DFT results

PbGeSi4N8 in I-4, no. 82
functional: r2SCAN
cell volume per atom: 10.9 Å3/atom

BaMnNiAs2 in I-4m2, spins parallel
functional: BEEF-vdW
cell volume per atom: 21.5 Å3/atom

Zn3SeTe2 in C222, no. 21
functional: PBEsol
cell volume per atom: 23.3 Å3/atom

Sc5Ag4Tl in P4/mmm, no. 123
functional: PBEsol
cell volume per atom: 20.0 Å3/atom

antiperovskite Lu3AlC
functional: LDA
cell volume per atom: 19.8 Å3/atom

MgCu4Sn in F-43m, no. 216, -0.75% uniaxial strain along [001]
functional: MACE-MPA-0 (machine-learned potential)
cell volume per atom: 14.9 Å3/atom

SnHgZn2S4 in I-42m, no. 121, -3% biaxial strain in the (001) plane
functional: HSE06
cell volume per atom: 23.8 Å3/atom

Hf2RuNiBi2 in I-42d, no. 122
functional: HSE06
cell volume per atom: 20.7 Å3/atom